KSnH3 in P21/m by r2SCAN shifted to the HSE06 gap -> refractive index at long wavelengths 2.07, electronic permittivity 4.29, refractive index at 589 nm 2.27, birefringence at long wavelengths 0.145, birefringence at 589 nm 0.278, onset of direct absorption at 1 per μm 2.66 eV
V3Mo3B4 in Amm2 by r2SCAN meta-GGA -> shear modulus 212 GPa, Young's modulus 514 GPa, Poisson ratio 0.21, density 7.62 g/cm³, hydrostatic bulk modulus 298 GPa, universal anisotropy index 0.03
orthorhombic Rb₂KCuO₂ in Pnnm by r2SCAN meta-GGA -> energy above hull 45 meV/atom, cohesive energy 3.10 eV/atom, density 3.72 g/cm³
monoclinic BaBi₂ in C2/m by r2SCAN+rVV10 -> wavelength (dip in reflectance) 420 nm, reflectance (dip in reflectance) 43 %
tetragonal RuAgZn in P4/nmm by r2SCAN meta-GGA -> resistivity times mean free path along worst axis 37.7 ×10⁻¹⁶ Ω m²
C8H6N2O in P21/c by r2SCAN+rVV10 -> mean Bader charge (C) 0.24 e, mean Bader charge (H) 0.16 e, mean Bader charge (O) -1.24 e, mean Bader charge (N) -0.80 e
monoclinic Hf₃Al₇ in C2/m by r2SCAN meta-GGA -> colour CIELAB (L*) 80, colour CIELAB (a*) -2, colour CIELAB (b*) 2, colour CIELAB (C*) 3
cubic LaYCuGa in F4̄3m by r2SCAN meta-GGA -> mean Bader basin volume (La) 23.6 Å³, mean Bader basin volume (Y) 17.9 Å³, mean Bader basin volume (Cu) 24.6 Å³, mean Bader basin volume (Ga) 30.1 Å³
monoclinic In₃Cr₂Cl₇ in C2/m by r2SCAN+U+rVV10 -> states at the Fermi level 0.074 per eV per atom
tetragonal Y₂MnRh₄Ge₃ in P4̄m2 by r2SCAN meta-GGA -> electrons per atom (filled shells, Y 4d) 1.9, band centre from the Fermi level (filled shells, Y 4d) -2.61 eV, electrons per atom (filled shells, Mn 3d) 5.5, band centre from the Fermi level (filled shells, Mn 3d) -2.96 eV, electrons per atom (filled shells, Rh 4d) 8.4, band centre from the Fermi level (filled shells, Rh 4d) -2.88 eV
monoclinic NH₄NbO(C₂O₄)₂·4H₂O in P2₁/m by HSE06 hybrid DFT -> calculated least direct gap 5.20 eV, calculated band gap with spin-orbit coupling 5.19 eV
Ba4SnAs4 in P42/nmc by r2SCAN+rVV10 -> band centre from the valence band top (filled shells, As 4s) -9.50 eV, electrons per atom (filled shells, As 4p) 4.6, band centre from the valence band top (filled shells, As 4p) -1.26 eV
trigonal InSb₂Se₃ in P3̄m1 by r2SCAN+rVV10 -> colour CIELAB (L*) 72, colour CIELAB (a*) 4, colour CIELAB (b*) -4, colour CIELAB (C*) 6
NiGa3 in Cmcm by r2SCAN meta-GGA -> unscreened plasma energy of free electrons 5.91 eV, least unscreened plasma energy over polarisations 5.42 eV, lowest plasmon 15.03 eV, plasmonic quality −ε1/ε2 at 633 nm 0.19, sunlight absorbed by an opaque piece 33 %, daylight through a 10 nm film 12 %
SrV2O6 in C2/m by r2SCAN meta-GGA -> energy above hull 18 meV/atom, cohesive energy 5.93 eV/atom, density 3.43 g/cm³
cubic ZrAgAuZn in F4̄3m by r2SCAN meta-GGA -> formation energy -0.3 eV/atom